Calculated properties

According to rev-vdW-DF2, the (0001) facet of hcp La in P6_3/mmc (14.9 Å film) has a density of states N(E) averaged over approximately EF ± 0.2 eV of 2.377 states/eV per atom.

Experimentally, bulk MgSiO3 (enstatite, Pbca) has a band gap of 8.8 eV (300 K, normal-incidence specular reflectance). At the r2SCAN+rVV10 level, the (11-20) facet of LiNbO3-type MgSiO3 (9.7 Å film) shows a calculated smallest direct gap of 4.310 eV.

According to LDA+SOC, a neutral Ag vacancy in AgAl in R-3m (32-atom cell, Al-rich) (remark: doubtful: it includes the strain energy of another functional's geometry) has an E_f of 0.89 eV.

According to GGA-PBEsol, the (10-10) surface of NiAl in R-3m (7.0 Å film) has a density of states N(E) averaged over approximately EF ± 0.2 eV of 0.529 states/eV per atom.

At the GGA-PBEsol level, the (10-10) facet of AlCo in P6_3/mmc (7.0 Å film) (remark: doubtful: the cells may differ in a second way, such as a distortion that only some of them made, so their differences needn't come from the stated change) shows a density of states N(E) averaged over approximately EF ± 0.4 eV of 0.939 states/eV per atom, a spin polarization around the Fermi energy of -22.40 % and a largest atomic spin magnetic moment of 0.656 Bohr magnetons.

At the GGA-PBEsol level, the (010) facet of ordered Mg0.25Zn0.75O in Amm2 (11.7 Å film) shows a specific surface energy of 2.83 J/m^2.

At the HSE06@PBE level, ordered Zn0.375Cd0.625S0.5Se0.25Te0.25 in Cm shows a calculated bandgap of 1.02 eV.

According to GGA-PBE, the (100) facet of PdBa2O3 in Immm (9.7 Å film) has a specific surface energy of 1.01 J/m^2.

According to HSE06@PBE, the (11-20) facet of HgCd2S2Se in P3m1 (8.6 Å film) has a calculated smallest direct gap of 1.969 eV.

According to LDA, the (100) facet of WNb in Cmmm (9.6 Å film) has a density of states N(E) averaged over approximately EF ± 0.2 eV of 1.233 states/eV per atom.

At the GGA-PBE level, O substituting for N (next to 3 Al and 3 Sc) in Sc2AlN3 in P-3m1 (1 in 12) (remark: doubtful: it includes the strain energy of another functional's geometry) shows a ΔE_sub of -2.68 eV.

According to PET-OMAD-S (machine-learned potential), Pd4Se5S3 in R3 has a Hill shear modulus of 18.36 GPa, an E_Hill of 51.70 GPa, a highest phonon frequency at q = 0 for the cell used in the calculation of 293.1 cm^-1, a Poisson's ratio νH in the Hill approximation of 0.408, a polycrystalline longitudinal elastic wave velocity vl of 4.144 km/s and a polycrystalline transverse sound velocity of 1.632 km/s.

According to r2SCAN+rVV10, a two-dimensional structure of Bi2SSeTe in R3m (3 layers) (remark: doubtful) has an electron affinity χ of 5.72 eV.

At the rev-vdW-DF2 level, P on the Se site in WNbSe2Te2 in P-6m2 (1 in 8) (remark: doubtful: it includes the strain energy of another functional's geometry) shows a ΔE_sub of 0.95 eV.

At the GGA-PBE level, a (010)-oriented film of LiBC5 (about 12 Å thick ({10-10} on the underlying hexagonal axes)) shows a calculated smallest direct gap of 1.137 eV.

At the GGA-PBEsol level, the (001) facet of TiWO4 in P2_1/c (4.9 Å film) shows a calculated bandgap of 0.34 eV.